First-principles data

With PET-OMat-S (machine-learned potential), we obtain for TlMgScCl6 (P312) an incompressibility of 18 GPa.
With CHGNet 0.3.0 (machine-learned potential), we obtain for NbZrSi2O7 (C2, No. 5) an incompressibility of 116 GPa.
Calculations on Rb3O4F (I4/mmm, No. 139) with PBEsol yield an incompressibility of 24 GPa.
Calculations on MgAu3In2 (P-3m1) with MACE-MPA-0 (machine-learned potential) yield an incompressibility of 63 GPa.
Calculations on Sc3AgZn3Si2 (P-62m) with PBEsol yield an incompressibility of 108 GPa.
With MACE-MPA-0 (machine-learned potential), we obtain for CdPdMgBa (R3m, No. 160) an incompressibility of 32 GPa.
With MACE-MPA-0 (machine-learned potential), we obtain for SnAl2ZnO6 (R3, No. 146) an incompressibility of 183 GPa.
Calculations on CuZrTi4 (P4/mmm, No. 123) with PBEsol yield an incompressibility of 118 GPa.
With MACE-MPA-0+D3(BJ) (machine-learned potential), we obtain for ordered Cd0.25Zn0.75S0.5Se0.5 (R3m, No. 160) an incompressibility of 63 GPa.
Calculations on RuGe (Pm-3m, No. 221) with r2SCAN yield an incompressibility of 231 GPa.
Calculations on La2PtNiZn4 (Amm2) with SevenNet-l3i5 (machine-learned potential) yield an incompressibility of 74 GPa.
With PBEsol, we obtain for CdFr2Te2 (Ibam, No. 72) an incompressibility of 15 GPa.
Calculations on ordered In0.5Al0.5P0.5As0.5 (R3m, No. 160) with r2SCAN yield an incompressibility of 72 GPa.
Calculations on SnPt2La (R-3m, No. 166) with PBEsol yield an incompressibility of 103 GPa.
Calculations on Rb2In2PbSn (P4mm) with HISS yield an incompressibility of 18 GPa.
Calculations on Cu3Ag5 (P4/mmm, No. 123) with EAM (force field) yield an incompressibility of 116 GPa.